DFT results

ZnEuCl₄ (No. 88); r2SCAN+rVV10; ρ_calc 4.07 g/cm3; E_coh 3.69 eV/atom
LiAsTe2 (R-3m); r2SCAN+rVV10; net magnetic moment μ 0.00 μB/atom
PtCs₆O₂ (No. 162); r2SCAN+rVV10; formation energy -0.78 eV/atom
famatinite-type Cu₃AsSe₄; r2SCAN meta-GGA; ρ_calc 5.64 g/cm3; decomposition energy (negative if stable) -17 meV/atom; E_coh 3.28 eV/atom; D(EF) 0.23 per eV per atom [experiment: density = 5.61 g/cm³]
BiLiS₂ (No. 166); G0W0 from r2SCAN (with r2SCAN's spin-orbit coupling added); calculated min. direct gap (G0W0, incl. SOC) 1.47 eV; calculated minimum direct gap minus fundamental gap from G0W0 with spin-orbit coupling 0.00 eV
Pt₂Ta (No. 71); DFT (PBEsol); phonon-limited electrical resistivity at 300 K in the lowest-resistivity direction 7.07 uOhm cm; maximum-to-minimum directional resistivity ratio 5.00; electron-phonon resistivity at 77 K in the Ziman approximation 2.16 uOhm cm; phonon-limited temperature coefficient of resistivity α (300 K) 0.35 % per K; Drude transport lifetime τtr at T = 300 K 10.7 fs; Drude plasma frequency ωp from PBEsol 6.13 eV
Rh4As (Cmmm), compare: mixture; PBE against the same mixture; E(compound) − E(competing-phase mixture) in DFT-PBE 181 meV/atom
Ni₂₀Mg₃P₆ (No. 225); r2SCAN meta-GGA; ρ_calc 7.15 g/cm3; decomposition energy (negative if stable) -55 meV/atom; E_coh 4.56 eV/atom; D(EF) 0.17 per eV per atom
CuPbAsO₄ (No. 2); r2SCAN meta-GGA; ρ_calc 6.34 g/cm3; decomposition energy (negative if stable) 1 meV/atom; E_coh 4.22 eV/atom
GaIrCa (No. 62); DFT (PBE); formation energy -0.60 eV/atom
demicheleite-(Cl) (BiSCl) (No. 62); r2SCAN+rVV10; lowest optical phonon frequency 27 cm^-1; ω_max(Γ) with LO–TO splitting 310 cm^-1
Zr₂AlSiTe₂ (No. 115); r2SCAN+rVV10; ρ_calc 6.36 g/cm3; decomposition energy (negative if stable) 64 meV/atom; E_coh 5.08 eV/atom; D(EF) 0.23 per eV per atom